Simulation summary

We ran optB88-vdW//rev-vdW-DF2 on NH3 on Mo(110) in the presence of preadsorbed Cp (1.7 × 10¹⁴ cm⁻²) (slab cell with a surface area of 1.75 nm²) (remark: the same calculation in rev-vdW-DF2 missed its lab check on clean surfaces; the clean surface's cell may differ in width) and found that its adsorption energy difference from the bare surface (positive if weaker) is 0.20 eV. We ran optB88-vdW//rev-vdW-DF2 on Ru(cyclo[CCHCHCHCH]) adsorbed on Ru(0001) precovered with 3.9 CN per nm² (slab cell with a surface area of 1.02 nm²) (remark: the same calculation in rev-vdW-DF2 missed its lab check on clean surfaces; it binds differently on the clean surface) and found that its adsorption energy difference from the bare surface (positive if weaker) is -0.25 eV. When HCOOH adsorbed on the Rh(111) surface precovered with 4.0 × 10^14 CH3C/cm² (slab cell with a surface area of 1.01 nm²) is calculated with RPBE//rev-vdW-DF2 (remark: the same calculation in rev-vdW-DF2 missed its lab check on clean surfaces; an adsorbed state may be short-lived), the adsorption energy difference from the bare surface (positive if weaker) is 0.14 eV. When SiH4 adsorbed on Ni/Si-terminated NiSi(111) precovered with 0.6 iPr-dad per nm² (1.54 nm² cell, iPr-dad: 1,4-diisopropyl-1,4-diazabutadiene) is calculated with r2SCAN+rVV10//rev-vdW-DF2 (remark: the same calculation in rev-vdW-DF2 missed its lab check on clean surfaces; the clean surface's cell may differ in width), the adsorption energy difference from the bare surface (positive if weaker) is -0.01 eV. We ran rev-vdW-DF2 on Ir(EtCp)(chd) adsorbed on Ir(111) precovered with 5.6 NH per nm² (1.61 nm² cell, chd: 1,3-cyclohexadiene) (remark: this method missed its lab check on clean surfaces; the layer has a lower arrangement that the search missed; the search may have missed a lower arrangement of the layer; it binds differently on the clean surface) and found that its adsorption energy difference from the bare surface (positive if weaker) is 0.24 eV.